Simulation summary

| Compound | Case | Method | Remark | Initial-state O 1s binding-energy shift (relative to its element's mean in the defect-free film) [eV] | Initial-state O 1s binding-energy shift (relative to the same atom without the defect) [eV] |
|---|---|---|---|---|---|
| a-InGaZnO4 (cooling rate 3 K/ps) | O atom (bonded to 3 Ga and 1 Zn; 3.31 Å from the defect) at an O vacancy (charge 0; the missing O was bonded to 2 In and 1 Ga; nearest metals Ga at 1.6 Å, In at 1.8 Å, In at 2.4 Å, Ga at 3.3 Å and Zn at 3.4 Å) | r²SCAN | not checked against measurements; a learned potential made the glass; with the core hole its sign may differ | 0.36 | -0.20 |